DFT (r2SCAN) run on beta1-AlCu3, +1.5% biaxial strain in the (110) plane, other dimensions held finished: density of states within about 0.2 eV of the Fermi energy = 0.259 states/eV per atom, mean carrier speed at the Fermi energy = 12.20 10⁵ m/s, ΔE vs. the undeformed cell = 5.470 meV per atom, half-trace of the in-plane stress tensor (compression negative) = 5.025 GPa
mBJ run on C4H7I2NS2 (Cc), at 10 GPa finished: CBM effective mass = 3.68 m₀
PET-OMat-S (machine-learned potential) run on MoV7 (I4/mmm) finished: bulk modulus B0 = 176 GPa
PET-MAD-S 1.6 (machine-learned potential) run on Au2Mg2Si2Sr (R-3m) finished: C44 = 31.57 GPa, Hill-averaged Poisson ratio = 0.259, polycrystalline P-wave velocity = 4.290 km s⁻¹, polycrystalline transverse sound velocity = 2.447 km s⁻¹, θD from elastic constants = 294.6 K
r2SCAN+rVV10 run on Si6C5Sn (P3m1), at 1 GPa finished: cell length a = 2.931 angstrom, c lattice constant = 20.23 angstrom, mass density = 3.832 g cm⁻³, ⟨dNN⟩ = 1.914 angstrom, shortest Sn nearest-neighbour distance = 2.693 angstrom, longest Sn bond length in the first coordination shell = 2.931 angstrom
PBEsol+SOC run on B2PuRu3 (P6/mmm) finished: magnetic moment = 0.62 μB/atom
PET-OMat-S (machine-learned potential) run on NaP2Pb2Rb (P3m1) finished: C44 = 8.77 GPa, Hill-averaged Poisson ratio = 0.270, polycrystalline P-wave velocity = 2.632 km s⁻¹, polycrystalline transverse sound velocity = 1.478 km s⁻¹, θD from elastic constants = 155.5 K
TPSS run on Mo4NiPt2Rh (Amm2) finished: calculated energy band gap = 0.00 eV